gas-phase reaction Li(NEt2) → LiH + EtN=CHMe by ωB97M(2)//PBE0-D3(BJ) (remark: not checked against measurements) → enthalpy change of the reaction at 298 K 137.2 kJ/mol
the gas-phase silylation AlF3 + Si2H6 → Al(SiH3)F2 + SiH3F by r2SCAN-D4//ωB97X-D3(BJ) (remark: not checked against measurements) → ΔH of reaction at 298 K 40.6 kJ/mol
the gas-phase reaction Al(CH3CH(CH2)CH3)2Cl → AlH(CH3CH(CH2)CH3)Cl + CH3C(CH2)CH3 by PBE0-D3(BJ) (remark: the same calculation in ωB97M-V missed its lab check) → molar reaction enthalpy at 298 K 119.3 kJ/mol, reaction entropy at 298 K and 1 bar 179 J/(mol K)
gas-phase abstraction WH2Cp2 + OH → WHCp2 + H2O by PW6B95-D3(BJ)//ωB97X-D3(BJ) (remark: the same calculation in ωB97M-V missed its lab check on transition metals' reaction enthalpies; strong spin-orbit coupling is left out) → ΔH of reaction at 298 K -181.1 kJ/mol
gas-phase reaction BH2(OtBu) → BH2(OH) + Me2C=CH2 by CCSD(T)//PBE0-D3(BJ) (remark: not checked against measurements) → enthalpy change of the reaction at 298 K 62.3 kJ/mol
gas-phase reaction W(NEt2)5 → WH(NEt2)4 + EtN=CHMe by r2SCAN-D4//PBE0-D3(BJ) (remark: not checked against measurements) → enthalpy change of the reaction at 298 K 86.3 kJ/mol
gas-phase reaction TiMe4 + H2S → TiMe3(SH) + CH4 by ωB97M(2)//PBE0-D3(BJ) (remark: not checked against measurements) → enthalpy change of the reaction at 298 K -140.2 kJ/mol
gas-phase reaction LaH3 + NH3 → LaH2(NH2) + H2 by PBE0-D3(BJ) (remark: not checked against measurements) → enthalpy change of the reaction at 298 K -103.0 kJ/mol, reaction entropy at 298 K and 1 bar -9 J/(mol K)